Formula	Symmetry	System	Theory	Remark	Ionization potential (IP) [eV]	measured
SnPb3S2Se2	-	freestanding sheet	LDA	doubtful	4.7	-
chalcopyrite CuGaSe2	I-42d	(110) surface, 11.9 Å film	PBEsol	-	5.2	-
ordered InSb0.5As0.5(010) slab	Cm, monoclinic	d_slab = 20.1 Å	r2SCAN	-	4.9	-
GaAlO3(10-11) slab	R-3, rhombohedral	d_slab = 8.1 Å	HSE06@PBE	-	8.6	-
Ge2N2O	Cmc21	(010) surface, 11.7 Å film	LDA	-	6.9	-
GeSnSSe	R3m	(11-20) surface, 8.0 Å film	LDA	-	4.9	-
ordered Li2S0.5Se0.5(11-20) slab	R-3m, rhombohedral	d_slab = 6.2 Å	LDA	-	5.5	-
AsSbSeTe2	R3m, rhombohedral	freestanding sheet, number of layers: 1	LDA	-	5.1	-
InGaNAs(11-20) slab	R3m, rhombohedral	d_slab = 5.7 Å	WC	-	5.0	-
rock-salt PbS	Fm-3m	(001) surface, 11.7 Å film	LDA	-	4.6	PbS (Fm-3m): ionisation energy = 5 eV (photoemission threshold)
PbZrS3	Pnma	(010) surface, 7.4 Å film	PBEsol	-	5.9	-
ordered AgIn0.5Ga0.5Se2(100) slab	I-4, tetragonal	d_slab = 12.0 Å	r2SCAN	-	5.9	-
LaAgO2(11-20) slab	R-3m, rhombohedral	d_slab = 5.7 Å	PBE+D3	-	3.8	-
β-PtI2	P21/c	(001) surface, 6.7 Å film	HSE06@PBE	-	6.1	-
ordered Mg0.5Zn0.5O(11-20) slab	P3m1, trigonal	d_slab = 9.8 Å	PBE	-	5.7	-
ordered In0.5Ga0.5Se	P3m1, trigonal	freestanding sheet, number of layers: 1	PBE+D3	doubtful	6.1	-
Ga2AlSb3(11-20) slab	P3m1, trigonal	d_slab = 6.6 Å	PBE	-	4.7	-
Hf2ZrS4Te2	-	neutral Te-on-Hf antisite in a sheet, 36-atom cell	PBEsol	-	5.5	-
AlTaO4 (aluminium tantalate)	I4_1md, tetragonal	(110) surface plane, d_slab = 6.9 Å	HSE06@PBE	-	9.2	-
ordered Cd0.5Zn0.5Cl2	C2/m, monoclinic	freestanding sheet, 2-layer	PBE+D3(BJ)	-	7.8	-
Ga2AlAsSb2	Imm2	(010) surface, 8.6 Å film	PBE	-	4.7	-
Ga2AlAs3	Imm2	(010) surface, 12.2 Å film	PBE0@PBE	-	5.8	-
ordered CdS0.4Se0.2Te0.4(11-20) slab	R3m, rhombohedral	d_slab = 4.3 Å	LAK	-	5.9	-
2H-SiC	P63mc	(11-20) surface, 6.2 Å film, hydrogen-capped	PBE	-	5.3	-